DFT results

Crystal & Space group & Theory & Compressional wave speed in the polycrystal [km/s] & Transverse elastic wave velocity vt of the polycrystalline material [km/s] & θD from the elastic constants Cij [K] \\
\hline
gallium vanadium oxide Ga₄V₂O₉ & C2/c & r²SCAN+U, from the elastic constants & 7.74 & 3.97 & 616 \\